Simulation summary

- diffusion of the Si vacancy in bulk CoSi2: RPBE+D4 (remark: the same calculation in r2SCAN missed its lab check) migration activation energy 1.86 eV
- a-Al2O3 with an OH site density of 7.2 sites/nm², reaction O-H* + MoO2Br2 → O-MoO2Br* + HBr, A = 1.11 nm² per cell: HSE06-D3(BJ)//r²SCAN+rVV10 (remark: r2SCAN+rVV10 missed its lab check on barriers; includes a surface proton's move; one patch of a glass that a learned potential made; other bonds change too; the slab has a lower form) transition-state energy relative to the adsorbed state 0.77 eV